{"formula": "KGdThTe6 (potassium gadolinium thorium telluride)", "sg": "Amm2", "xc": "r²SCAN+rVV10", "maximum local magnetic moment [μB]": 7.06, "net magnetization [T]": 0.00, "min(E_non-FM) − EFM [meV per magnetic atom]": -1}
{"formula": "Ni5Sn intermetallic", "sg": "C2/m", "xc": "DFT-r2SCAN", "B0 [GPa]": 188}
{"formula": "Cr2WO6 (chromium tungsten oxide)", "sg": "Pbcn", "xc": "r²SCAN+U+rVV10", "maximum local magnetic moment [μB]": 2.29, "net magnetization [T]": 0.00, "min(E_non-FM) − EFM [meV per magnetic atom]": -8, "lab value": "Cr2WO6 (tetragonal, P42/mnm): ordered moment 2.1 μB (for Cr, neutron diffraction)"}
{"formula": "Ti3MnCo4 intermetallic", "sg": "Im-3m", "xc": "DFT-r2SCAN", "shear modulus [GPa]": 95, "Young's modulus E [GPa]": 239}
{"formula": "triiron boride", "sg": "Cmcm", "xc": "DFT-r2SCAN", "formation enthalpy [eV/atom]": -0.17}
{"formula": "ordered BaHf0.125Ti0.875O3", "sg": "I4mm", "xc": "r²SCAN+rVV10", "atomic volume [Å^3/atom]": 13.0}
{"formula": "Ba3Al3Si2 (barium aluminum silicide)", "sg": "P6_3/mmc", "xc": "DFT-r2SCAN", "formation enthalpy [eV/atom]": -0.40}
{"formula": "aluminium selenate", "sg": "R-3", "xc": "Boltzmann equation in r²SCAN", "r2SCAN BTE coherent share of κ_lat at 300 K [%]": 27.00, "highest-to-lowest directional ratio of lattice thermal conductivity κl at 300 K obtained by solving the BTE with r2SCAN force constants": 1.23, "minimum over directions of the r2SCAN lattice thermal conductivity (LTC) at 300 K [W/m-K]": 2.10, "average phonon linewidth-to-frequency ratio at 300 K from the Boltzmann transport equation with r2SCAN [%]": 2.70, "isotropic average of the lattice thermal conductivity tensor at 300 K (Boltzmann transport, r2SCAN meta-GGA) [W/m-K]": 2.38}